DFT results

rVV10 run on NbWMoS6 in P3m1, As substituting for S (site 1 of 6), 1 in 24 finished: average DOS within approximately ±0.4 eV of the Fermi level = 0.293 states/eV per atom
r2SCAN run on TiAl3-type Pd3In, Fe_Pd defect (site 2 of 2), on 1 of 24 sublattice sites finished: average DOS within approximately ±0.4 eV of the Fermi level = 0.455 states/eV per atom, near-EF spin polarization = -16.10 %, M_tot per cell = 3.609 Bohr magnetons, largest local spin magnetic moment μ_spin = 3.292 Bohr magnetons